Computed values

We ran harmonic transition-state theory on rev-vdW-DF2 on the reaction MoO2(acac)2* → MoO2(CH3C(O)CC(CH3)O)(acac)* + H* on Mo(110) precovered with 9.1 NH per nm² (1.75 nm² cell, acac: acetylacetonate) (remark: this method missed its lab check on clean surfaces' barriers; the layer rearranges into a higher form than its reference, and a lower one may exist; the layer has a lower arrangement that the search missed; may be too fast, as any rise to the separated fragments isn't counted) and found that its log10(kf/s⁻¹) at 200 °C is 6.0, its log10(kf/s⁻¹) at 300 °C is 7.3 and its log10(kf/s⁻¹) at 400 °C is 8.2.
When the reaction Ir(CH2CHCH2)(CH2CCH2)* → Ir(CH2CHCH2)* + CH2CCH2* on Si-terminated IrSi(011) (axes b < a < c) precovered with 15.3 Si per nm² (surface cell area 1.57 nm²) is calculated with harmonic transition-state theory on RPBE//rev-vdW-DF2 (remark: the surface itself rearranges; the saddle has no imaginary mode on a rigid slab; the layer is metastable; the saddle is mainly another motion than the bond's breaking), the log10(kf/s⁻¹) at 200 °C is 4.7, the log10(kf/s⁻¹) at 300 °C is 6.1 and the log10(kf/s⁻¹) at 400 °C is 7.1.
We ran harmonic transition-state theory on RPBE//rev-vdW-DF2 on the reaction IrCp(CO)2* → Ir(cyclo[CCHCHCHCH])(CO)2* + H* on Ir(111) precovered with 1.9 (Cp) per nm² (surface cell area 1.61 nm²) (remark: an adsorbate's ring lies on the surface, and has nearly left its metal; the layer has a lower arrangement that the search missed; may be too fast, as any rise to the separated fragments isn't counted) and found that its log10(kf/s⁻¹) at 200 °C is 8.9, its log10(kf/s⁻¹) at 300 °C is 9.7 and its log10(kf/s⁻¹) at 400 °C is 10.3.
When the CO(a) → C(a) + O(a) step on a NiAl(100) slab with Al termination is calculated with harmonic transition-state theory on optB88-vdW//rev-vdW-DF2 (remark: the same calculation in rev-vdW-DF2 missed its lab check on barriers), the log10(kf/s⁻¹) at 200 °C is 9.0, the log10(kf/s⁻¹) at 300 °C is 9.7, the log10(kf/s⁻¹) at 400 °C is 10.1, the log10(k_rev/s⁻¹) at 300 °C, per site at unit coverages is -6.7 and the reactive sticking coefficient at 300 °C (log10) is 0.0.
We ran harmonic transition-state theory on RPBE//rev-vdW-DF2 on the splitting of Co(CO)3(NO)* into Co(CO)2(NO)* and CO* on the silicon-terminated (111) face of CoSi2 already carrying 8.1 adsorbed hydrogen atoms per square nanometer (surface cell area 1.12 nm²) (remark: the layer rearranges into a lower form than its reference; counts from the reactant's rearranged layer; the top may be too high, as its layer is in a higher form than the reactant's; may be too fast, as any rise to the separated fragments isn't counted; the reactant is unbound in this method, so this means little) and found that its log10(kf/s⁻¹) at 200 °C is -0.6, its log10(kf/s⁻¹) at 300 °C is 1.5 and its log10(kf/s⁻¹) at 400 °C is 3.1.
When SiBr3N(CH3)2(a) → N(CH3)2(a) + SiBr3(a) at the Si-terminated Mo5Si3(110) surface is calculated with harmonic transition-state theory on RPBE//rev-vdW-DF2 (remark: only an estimate, as no saddle converged; further bonds break past the saddle; the reactant is unbound in this method, so this means little), the log10(kf/s⁻¹) at 200 °C is 8.6, the log10(kf/s⁻¹) at 300 °C is 9.2 and the log10(kf/s⁻¹) at 400 °C is 9.7.
When Si2H6* → 2 SiH3* over Si-terminated tetragonal MoSi2(112) bearing 19.4 Mo atoms/nm² (surface cell area 1.24 nm²) is calculated with harmonic transition-state theory on RPBE//rev-vdW-DF2 (remark: the surface itself rearranges; the layer rearranges into a lower form than its reference; an adsorbed state may be short-lived; it may split as it lands; the path may rise further; only an estimate, as no saddle converged; further bonds break past the saddle), the log10(kf/s⁻¹) at 200 °C is 7.3, the log10(kf/s⁻¹) at 300 °C is 8.0 and the log10(kf/s⁻¹) at 400 °C is 8.5.
When H abstraction from adsorbed AlH2Cp, giving adsorbed AlHCp and adsorbed H, on Al/Rh-terminated RhAl(110) is calculated with harmonic transition-state theory on r2SCAN+rVV10//rev-vdW-DF2 (remark: the same calculation in rev-vdW-DF2 missed its lab check on barriers; an adsorbate's ring lies on the surface, and has nearly left its metal), the log10(kf/s⁻¹) at 200 °C is 12.8, the log10(kf/s⁻¹) at 300 °C is 12.8, the log10(kf/s⁻¹) at 400 °C is 12.9 and the log10(k_rev/s⁻¹) at 300 °C, per site at unit coverages is 12.7.
We ran harmonic transition-state theory on rev-vdW-DF2 on Ta(CH3)2(NH)Cl2* → Ta(CH3)2Cl2* + NH* on the N-terminated ε-TaN(10-11) surface (remark: this method missed its lab check on barriers; the barrier may be far too high, as the path may not begin at the reactant's lowest pose; only an estimate, as no saddle converged) and found that its log10(kf/s⁻¹) at 200 °C is 7.0, its log10(kf/s⁻¹) at 300 °C is 8.3, its log10(kf/s⁻¹) at 400 °C is 9.2 and its log10(k_rev/s⁻¹) at 300 °C, per site at unit coverages is 3.7.
We ran harmonic transition-state theory on r2SCAN+rVV10//rev-vdW-DF2 on the reaction Al(EtCp)Cl2* → AlCl2* + (EtCp)* on Al/Co-terminated CoAl(110) (remark: the same calculation in rev-vdW-DF2 missed its lab check on barriers; an adsorbate's ring lies on the surface, and has nearly left its metal; the energy of spin polarization is rev-vdW-DF2's; the program warned about an electronic state; the slab's lower magnetic state isn't used) and found that its log10(kf/s⁻¹) at 200 °C is 6.1, its log10(kf/s⁻¹) at 300 °C is 7.4 and its log10(kf/s⁻¹) at 400 °C is 8.3.
When the reaction Si3H8* → SiH3SiH2SiH2* + H* on Ni/Si-terminated NiSi(111) precovered with 8.6 CO per nm² (1.16 nm² cell) is calculated with harmonic transition-state theory on r2SCAN+rVV10//rev-vdW-DF2 (remark: the same calculation in rev-vdW-DF2 missed its lab check on clean surfaces' barriers; the surface itself rearranges; the layer rearranges into a higher form than its reference, and a lower one may exist; the saddle is mainly another motion than the bond's breaking), the log10(kf/s⁻¹) at 200 °C is -0.5, the log10(kf/s⁻¹) at 300 °C is 1.7, the log10(kf/s⁻¹) at 400 °C is 3.2, the log10(k_rev/s⁻¹) at 300 °C, per site at unit coverages is -0.8 and the log10 of the reactive sticking coefficient at 300 °C, neglecting site blocking by the layer is -11.4.
When Co(CH2CHCH2)(CO)3(a) → Co(CH2CHCH2)(CO)2(a) + CO(a) on the cobalt (0001) surface is calculated with harmonic transition-state theory on RPBE//rev-vdW-DF2 (remark: a ligand is bound by another atom than usual; it probably has a faster way to split; the saddle is mainly another motion than the bond's breaking), the log10(kf/s⁻¹) at 200 °C is 11.1, the log10(kf/s⁻¹) at 300 °C is 11.3 and the log10(kf/s⁻¹) at 400 °C is 11.5.
We ran harmonic transition-state theory on rev-vdW-DF2 on CH3CH2I(ads) → CH2CH2I(ads) + H(ads) on Ru(0001) with 1.3 nm⁻² of preadsorbed 2,3-dimethylbutadiene (1.59 nm² cell, dmbd: 2,3-dimethylbutadiene) (remark: this method missed its lab check on clean surfaces' barriers; may be too fast, as any rise to the separated fragments isn't counted; a reactant or product has no intact minimum; further bonds break past the saddle) and found that its log10(kf/s⁻¹) at 200 °C is 12.3, its log10(kf/s⁻¹) at 300 °C is 12.4 and its log10(kf/s⁻¹) at 400 °C is 12.5.
When cleavage of Si3H8* into SiH3SiH2SiH2* + H* on a NbSi2(10-12) slab terminated by Si and pre-covered by 7.8 CH3O per nm² (surface cell area 1.53 nm²) is calculated with harmonic transition-state theory on rev-vdW-DF2 (remark: this method missed its lab check on clean surfaces' barriers; the surface itself rearranges; an adsorbed state may be short-lived; it may split as it lands; the barrier may be too high, as the path starts above the reactants' lowest state; the layer rearranges into a higher form than its reference, and a lower one may exist), the log10(kf/s⁻¹) at 200 °C is -8.8, the log10(kf/s⁻¹) at 300 °C is -5.4 and the log10(kf/s⁻¹) at 400 °C is -3.0.
When the reaction Al(N(CH3)2)(Cp)* → Al(Cp)* + N(CH3)2* on Al/Cu-terminated θ-CuAl2(101) is calculated with harmonic transition-state theory on r2SCAN+rVV10//rev-vdW-DF2 (remark: the same calculation in rev-vdW-DF2 missed its lab check on barriers), the log10(kf/s⁻¹) at 200 °C is 9.0, the log10(kf/s⁻¹) at 300 °C is 9.7, the log10(kf/s⁻¹) at 400 °C is 10.2 and the log10(k_rev/s⁻¹) at 300 °C, per site at unit coverages is 9.9.
We ran harmonic transition-state theory on RPBE//rev-vdW-DF2 on the surface reaction RuF2(ads) + H(ads) → RuF(ads) + HF(ads) on Al/Ru-terminated RuAl(110) (remark: the saddle is only one stage's, and another may be higher; DFT didn't follow the whole path) and found that its log10(kf/s⁻¹) at 200 °C, per site at unit coverages is -0.8, its log10(kf/s⁻¹) at 300 °C, per site at unit coverages is 1.9, its log10(kf/s⁻¹) at 400 °C, per site at unit coverages is 3.7 and its log10(k_rev/s⁻¹) at 300 °C, per site at unit coverages is 6.3.